Simulation summary

Formula	Symmetry	Case	expt.	Method	Remark	Result
hexagonal VMo₂N₃	P6̄m2, hexagonal	+0.8% (112̄0) biaxial strain	-	PET-OMat-S (machine-learned potential)	-	cell volume per atom 9.7 A^3/atom
SnGeSSe3	Pm	+0.8% biaxial strain in the (001) plane	-	PBE+D3(BJ)	-	length of lattice vector a 6.408 Å; unit cell dimension b 3.714 Å; lattice parameter c 11.67 Å; theoretical density 5.504 g/cm³; mean nearest-neighbour (NN) spacing 2.592 Å; shortest bond length from Ge to its first coordination sphere 2.482 Å
C11b tungsten disilicide	-	under uniaxial strain of -2.4% in the [001] direction	WSi2 (hexagonal, P6222): band gap 0.4 eV (film, thermal gap from intrinsic region above 800 K, metastable phase, sheet resistivity vs temperature)	LDA	-	theoretical band gap E_g 0.00 eV
hexagonal Hf₃Ti₂Ga₃	P6₃/mcm, hexagonal	-1.2% (0001) biaxial strain	-	r2SCAN	-	strain component in the direction normal to (0001) 0.569 %
trigonal lithium niobate	-	under uniaxial strain of -1% in the [11̄00] direction	unstrained LiNbO3 (R3c): electronic permittivity 4.5 (single crystal, at 1060 nm, square of refractive index at 1.06 um), refractive index 2.21 (at 1550 nm)	r2SCAN	-	softest optical mode frequency at q = 0 (negative if unstable) 156.7 cm-1; direction-averaged optical dielectric constant 4.905; n_avg (long-wavelength limit, mean over directions) 2.215
cubic barium aluminum tantalate	Fm3̄m, cubic	-	-	PBE	-	cell volume per atom 12.9 A^3/atom
tetragonal Sr₂PbSnF₈	P4mm, tetragonal	at the lattice parameters of Ba₂PbSnF₈	-	HSE06@PBE	-	theoretical E_g^dir 4.622 eV
cubic NaLuPd₆O₈	Pm3̄, cubic	-	-	SevenNet-l3i5 (machine-learned potential)	-	cell volume per atom 12.3 A^3/atom
bunsenite (nickel oxide)	-	+1.5% biaxial (001) strain at constant perpendicular cell length	-	LDA (VWN)	not the ground state	total magnetic moment per atom 0.00 μ_B/atom
tetragonal GST124	I4̄m2, tetragonal	-	GeSb2Te4 (stable, layered, R-3m): density 6.467 g/cm³ (calculated from lattice parameters)	LDA	-	length of lattice vector a 5.984 Å; lattice parameter c 11.80 Å; theoretical density 6.495 g/cm³; mean nearest-neighbour (NN) spacing 2.949 Å
trigonal CuBiO₂	P3m1, trigonal	-	-	PBE+D3	doubtful	m_h* (harmonic average over directions) 1.665 m₀
trigonal InGaAs₂	P3m1, trigonal	-	Ga0.5In0.5As (alloy, F-43m): band gap 0.72 eV (polycrystal, 300 K, direct, n = 5e16 to 2.5e18 cm-3, photoconductivity)	PBE0	-	theoretical E_g^dir 1.002 eV
ZrO2	P42/nmc	-1.5% uniaxial strain along [110]	-	PBEsol	-	mean strain normal to the load axis 0.336 %
SrCaTi2O6	I-42m	-1.5% biaxial strain in the (001) plane	-	optB88-vdW	-	cell volume per atom 11.5 A^3/atom
Co3Pt2Si10	I4/mmm	-1.5% biaxial strain in the (100) plane, other dimensions held	-	r2SCAN	-	mean nearest-neighbour (NN) spacing 2.298 Å; shortest bond length from Co to its first coordination sphere 2.260 Å; longest Co bond length in the first coordination shell 2.309 Å
trigonal HgZnSe₂	P3m1, trigonal	-	-	MACE-MPA-0+D3(BJ) (machine-learned potential)	-	enthalpy of formation -0.41 eV atom⁻¹
hexagonal Ga₂SeS	P6₃mc, hexagonal	+1.5% biaxial (0001) strain at constant perpendicular cell length	-	PBE+D3(BJ)	doubtful	static dielectric constant 9.7
ZrSi3O8	P3	-	-	PBE	-	direction-averaged optical dielectric constant 2.300; n_avg (long-wavelength limit, mean over directions) 1.516; birefringence (n_e − n_o) 0.004
trigonal TaMoSSe₃	P3m1, trigonal	+1% biaxial (0001) strain at constant perpendicular cell length	-	r²SCAN+rVV10	-	density of states within about 0.2 eV of the Fermi energy 0.421 states/eV per atom
orthorhombic Al₂AsSb	C222, orthorhombic	-4.5% axial strain along [100] at fixed cross-section	-	LAK	-	theoretical band gap E_g 1.47 eV
hexagonal InCuGa₂O₄	P6̄m2, hexagonal	-1.6% (101̄0) biaxial strain	-	MACE-MPA-0+D3(BJ) (machine-learned potential)	-	cell volume per atom 11.9 A^3/atom
MgCdTe2	P-4m2	on the lattice of MgMnTe2	-	r2SCAN	-	theoretical band gap E_g 2.29 eV
hexagonal Na₂V₃S₆Te	P6̄2m, hexagonal	-	-	vdW-DF-cx	doubtful: the average over energy may be far from the value at the Fermi level itself, and can even change the other way	density of states within about 0.4 eV of the Fermi energy 0.422 states/eV per atom
monoclinic TiSn₃S₆Se₂	Cm, monoclinic	-	-	PET-MAD-S 1.6+D3(BJ) (machine-learned potential)	-	enthalpy of formation -0.78 eV atom⁻¹